Calculated properties

| Crystal | Space group | System | Theory | Remark | Result |
|---|---|---|---|---|---|
| BeO (wurtzite), Mg content 41.7% of cation sites | - | σ = 0, single SQS configuration, Be₂₈Mg₂₀O₄₈ | r2SCAN meta-GGA | not checked against measurements | static permittivity perpendicular to c (at fixed strain) 9.60; static permittivity along c (at fixed strain) 9.78; optical permittivity perpendicular to c 2.90; optical permittivity along c 2.94 |
| OH-terminated amorphous HfO₂ (6.7 OH nm⁻²) | - | surface Hf atom (bonded to 7 O; 3.3 Å below the surface's top heavy atom; one of 2 alike) | r²SCAN ΔSCF on r²SCAN+rVV10 geometries | its lab check passed, but had no case like this; one small patch, and a learned potential made the glass; its calibration, in a metal, may not carry over; less sure for a transition metal in a compound | core-level Hf 4f7/2 binding energy (from the vacuum level, calibrated to one measured line) 20.74 eV |
| bromellite (beryllium oxide) | - | lithium-on-beryllium substitution, defect charge -1, conc. 1E20 cm-3, temp. 300 K, relaxation-time approx., w/o free-carrier scattering | HSE06 (partly with r²SCAN force constants) + T-matrix and Boltzmann transport | the same calculation in r2SCAN missed its lab check on dopants that give free carriers; the defect's scattering is probably a little low | phonon frequency (below which 50% of the heat is carried) 8.7 THz; phonon mean free path (below which 50% of the heat is carried) 63 nm |
| amorphous indium gallium zinc oxide with an atomic ratio of In:Ga:Zn = 5:1:6 | - | 36 Zn atoms, quenched structure 4, no defects | LAK on r²SCAN geometries | such values missed their lab check; a learned potential made the glass | mean size of the quadrupole coupling C_Q of ⁶⁷Zn (over all) 20.4 MHz; mean size of the quadrupole coupling C_Q of ⁶⁷Zn (over the 28 bonded to 4 O) 20.8 MHz; mean size of the quadrupole coupling C_Q of ⁶⁷Zn (over the 8 bonded to 5 O) 19.0 MHz |
| gas-phase reaction Nb(NtBu)Br3 → Nb(NtBu)Br2 + Br | - | - | ωB97M-V//PBE0-D3(BJ) | not checked against measurements | bond dissociation enthalpy at 298 K 362.8 kJ/mol; Gibbs energy of reaction at 298 K and 1 bar 314 kJ/mol; Gibbs energy of reaction at 500 K and 1 bar 279 kJ/mol; Gibbs energy of reaction at 700 K and 1 bar 245 kJ/mol |
| AlHMe2 adsorbed on Si(100)-(2×1), with one H on each dimer atom | - | adsorbed as the whole molecule, 0.85 per square nanometre | RPBE-D3//r²SCAN+rVV10 | not checked against measurements; counts from the monomer, though the vapour can be largely dimers; at best metastable, as a reacted form is lower in r2SCAN+rVV10 | adsorption energy (negative if bound) -0.57 eV |
| RhSi | Pnma | interstitial C | RPBE + defect scattering theory | not checked against measurements; only the initial slope, as a whole at.% may add far less; another form has nearly the same energy | residual resistivity in the dilute limit (averaged over directions) 242 μΩ cm per at.% |
| gas-phase dissociative ionization e⁻ + ZrCl(OMe)2 → Zr(OMe)2⁺ + Cl + 2 e⁻ | - | - | CCSD(T)//ωB97X-D3(BJ) | not checked against measurements | thermochemical threshold energy at 0 K 11.23 eV |